Calculated properties

Task: estimate the r²SCAN+rVV10 result for Sn5S6 (C2/m).
Answer: average volume per atom 24 Å3/atom

Q: What does r²SCAN+rVV10 give for defect chalcopyrite CdGa2Te4 (I-4)?
A: The E_form is -0.4 eV atom⁻¹.

Q: What does BEEF-vdW against the same mixture relaxed again give for orthorhombic Sc₄GeS₂ (Cmcm) (compare: mixture)?
A: The E(compound) − E(competing-phase mixture) in BEEF-vdW is 32 meV/atom.

Task: estimate the HSE result for RbSc2F7 (Cmmm).
Answer: calculated smallest direct gap 8.37 eV